DFT results

P-3m1 Co2AlSi2(01-11) on Fm-3m PbS(100)
functional: r2SCAN+rVV10
remark: this method failed a lab check: work of separation
separation work: 1.15 J/m²

P6/mmm TaB2(10-12) on Fm-3m Cu(111), fit 3
functional: r2SCAN+rVV10
separation work: 3.45 J/m²
shortest distance across the interface: 2.10 angstrom
work function difference (TaB2 minus Cu): -0.936 eV

film of orthorhombic AlGaN2 (100) [wurtzite (11-20)] on β-K2SO4 (100)
functional: r2SCAN+rVV10
separation work: 0.683 J/m²
shortest distance across the interface: 1.92 angstrom
dipole-induced potential shift at the interface: 2.90 eV

film of hexagonal VB2 (10-11) on ZrSi2-type HfGe2 (010)
functional: r2SCAN+rVV10
separation work: 3.26 J/m²
shortest distance across the interface: 2.25 angstrom
work function difference (VB2 minus HfGe2): 0.880 eV